| compound | space group | case | theory | theoretical bandgap energy [eV] |
|---|---|---|---|---|
| L12 Fe3Ga | Pm-3m | +1.5% uniaxial strain along [111], other dimensions held | HSE | 0.00 |
| InYAl2N4 | P3m1 | +3% biaxial strain in the (0001) plane | evGW@r2SCAN | 2.62 |
| Pb3SnS4 | #15 | - | GGA-PBEsol | 0.00 |
| carbon dioxide phase III | - | pressure: 4 GPa | RS-DDH | 11.30 |
| Cd5ZnS4Te2 | #156 | - | r²SCAN | 0.26 |
| WSeTe | #1 | - | r2SCAN+D3(BJ) | 0.00 |
| C16F8I2 | P21/c | at 2 GPa | DD-r2SCANH | 3.68 |
| hexagonal Ti3Sn | - | -0.75% uniaxial strain parallel to [0001] | DFT-LDA | 0.00 |